First-principles data

crystal & space group & case & functional & theoretical band gap [eV] \\
\hline
HfOsIrAl & F-43m & on the lattice of TiOsIrAl & B3LYP & 1.42 \\
caesium hexachloroniobate(V) & R-3 & at 2 GPa & DD-PBE0+SOC & 4.35 \\